Calculated properties

compound & space group & system & functional & result & experiment \\
\hline
B2 cesium chloride & - & - & GGA-PBEsol & static relative permittivity 8.4 & static permittivity = 7.2 (infrared reflectivity oscillator fit) \\
silver ferrite (AgFeO₂) & Cmcm & uniaxial strain ∥ [100]: +2% & HSE03 & largest local spin magnetic moment μ_spin 4.055 Bohr magnetons & - \\